glassy (Al2O3)0.399(SiO2)0.601
functional: r2SCAN+rVV10
remark: a learned potential made the glass
ε∞: 2.49
static dielectric constant: 5.99

amorphous Ge23Ga14S63
functional: r2SCAN+D3
remark: a learned potential made the glass
energy of formation per atom: -0.410 eV/atom

glassy (ZrO2)0.695(TiO2)0.235(Ta2O5)0.07
functional: r2SCAN+rVV10
remark: a learned potential made the glass
ρ: 5.60 g cm⁻³

glassy In2O3–ZnO–SnO2 (35.1 mol% In2O3, 48.6 mol% ZnO, 16.2 mol% SnO2)
functional: r2SCAN+rVV10
remark: a learned potential made the glass; this method failed its lab check; its conductivities tend to be low
thermal conductivity (Allen-Feldman, 600 K): 0.894 W m-1 K-1

glassy Ge14Se86 (at.%)
functional: r2SCAN+rVV10
remark: a learned potential made the glass; this method failed its lab check; its conductivities tend to be low
thermal conductivity (Allen-Feldman, 600 K): 0.130 W m-1 K-1

glassy O60In40, platinum on the indium site, Δμ_Pt = 0 (fcc), Δμ_In = 0 (tetragonal), EF − E_VBM = 0, site average
functional: r2SCAN meta-GGA
remark: the same calculation in HSE06 failed its lab check; a learned potential made the glass; only 2 of 6 sites gave a value
formation energy of the defect with charge -2: 8.62 eV
formation energy of the defect with charge -3: 10.81 eV

amorphous Al50Si50 oxynitride with 38% N
functional: r2SCAN+rVV10
remark: a learned potential made the glass
ρ: 2.921 g cm⁻³
Young modulus: 167.132 GPa
cation coordination number (mean): 4.087
bond length averaged over all bonds: 1.754 Å
ΔE_form: -2.294 eV/atom

amorphous Ge44Nb32Si24 oxide
functional: r2SCAN+rVV10
remark: a learned potential made the glass; the cells have voids; this method failed its lab check; its conductivities tend to be low
harmonic Allen-Feldman heat conductivity at 300 K: 0.605 W m-1 K-1
thermal diffusivity at 300 K: 0.335 mm²/s

glassy (In2O3)0.852(SiO2)0.148
functional: r2SCAN+rVV10
remark: a learned potential made the glass; this method failed its lab check; its conductivities tend to be low
harmonic Allen-Feldman heat conductivity at 300 K: 0.735 W m-1 K-1
thermal diffusivity at 300 K: 0.302 mm²/s

glassy O66.67Ge33.33
functional: r2SCAN+rVV10
remark: a learned potential made the glass
harmonic specific heat at 500 K: 0.610 J/g·K
harmonic specific heat at 600 K: 0.637 J/g·K

glassy (ZnO)0.79(GeO2)0.21
functional: r2SCAN+rVV10
remark: a learned potential made the glass; this method failed its lab check; its conductivities tend to be low
thermal conductivity (Allen-Feldman, 100 K): 0.447 W m-1 K-1
thermal conductivity (Allen-Feldman, 150 K): 0.562 W m-1 K-1
thermal conductivity (Allen-Feldman, 200 K): 0.634 W m-1 K-1
thermal conductivity (Allen-Feldman, 250 K): 0.683 W m-1 K-1
thermal conductivity (Allen-Feldman, 400 K): 0.756 W m-1 K-1
thermal conductivity (Allen-Feldman, 500 K): 0.778 W m-1 K-1

glassy O71.43Ta28.57, gold interstitial, site-to-site average
functional: HSE06 hybrid DFT
remark: this method failed its lab check; a learned potential made the glass
acceptor level (1−/0) above Ev: 3.16 eV
acceptor level (1−/0) below Ec: 1.72 eV
transition level (1+/3+) above Ev: 1.63 eV
transition level (1+/3+) below Ec: 3.25 eV
transition level (1−/1+) above Ev: 3.63 eV
transition level (1−/1+) below Ec: 1.25 eV